compound, functional, shortest nearest-neighbour distance across the interface [Å], interfacial dipole [eV]
Pmmn Cu3Ge(001) on C2/c MgGeO3(110), r2SCAN+rVV10, 2.00, 0.65